CsCl-type AgLa (space group Pm-3m), +2% biaxial strain in the (001) plane, other dimensions held / PET-MAD-S 1.6 (machine-learned potential) / E(ε) − E(0): 6.711 meV/atom / avg. in-plane stress (+ = tension): 1.906 GPa
tetragonal V6Cu2CO (space group P4/mmm), under biaxial strain of +3% in the (001) plane / PET-OMAD-S (machine-learned potential) / E(ε) − E(0): 24.81 meV/atom / avg. in-plane stress (+ = tension): 10.92 GPa
monoclinic ordered Al0.5Ga0.5P0.75As0.25 (space group Pm), uniaxial [100] strain of -1.6% / GFN1-xTB (tight binding) / E(ε) − E(0): 2.237 meV/atom / uniaxial normal stress (compression negative): -2.048 GPa
tetragonal RbCuTiN2 (space group P-4m2), under biaxial strain of +1.6% in the (110) plane / DFT-PBEsol / E(ε) − E(0): 4.505 meV/atom / avg. in-plane stress (+ = tension): 2.800 GPa
monoclinic Ba2SrTi3O9 (space group Pm), under biaxial strain of +2.4% in the (001) plane / DFT-r2SCAN / E(ε) − E(0): 8.140 meV/atom / avg. in-plane stress (+ = tension): 4.637 GPa
hexagonal Zn2InAlO5 (space group P63/mmc), under biaxial strain of -1% in the (0001) plane / WC / E(ε) − E(0): 1.993 meV/atom / avg. in-plane stress (+ = tension): -2.953 GPa
tetragonal MnFe2Pd4Ni5 (space group P4mm), -3.6% biaxial (110) strain at constant perpendicular cell length / DFT-PBEsol (remark: doubtful) / E(ε) − E(0): 53.59 meV/atom
Se (space group P3121), +3.6% shear strain between [0001] and [11-20] / PBE+D3(BJ) / E(ε) − E(0): 3.790 meV/atom / shearing stress: 1.373 GPa
SrCaVO4 (space group I4mm), +2.25% shear strain between [001] and [110] / MACE-MPA-0 (machine-learned potential) / E(ε) − E(0): 1.241 meV/atom / shearing stress: 1.353 GPa
rhombohedral SrSn2As2 (space group R-3m), under biaxial strain of +0.8% in the (0001) plane / DFT-PBEsol / E(ε) − E(0): 1.086 meV/atom / avg. in-plane stress (+ = tension): 0.817 GPa
cubic ordered InAs0.75P0.25 (space group P-43m), uniaxial [001] strain of +2.25% / DFT-PBEsol / E(ε) − E(0): 2.003 meV/atom / uniaxial normal stress (compression negative): 1.129 GPa
trigonal Y3Sc2AlN6 (space group P3m1), uniaxial [11-20] strain of -2.4% / PET-OMat-S (machine-learned potential) / E(ε) − E(0): 6.090 meV/atom / uniaxial normal stress (compression negative): -6.607 GPa